Calculated properties

Task: estimate the PBEsol result for a neutral Cu vacancy in sulvanite-type Cu3TaSe4 in P-43m (32-atom cell, from the pure elements).
Answer: ΔE<sub>f</sub> 1.10 eV

Q: What does PBEsol give for a neutral N vacancy (site 7 of 8) in ZrGe2Si3N8 in Pm (42-atom cell, from the pure elements)?
A: The ΔE<sub>f</sub> is 3.50 eV.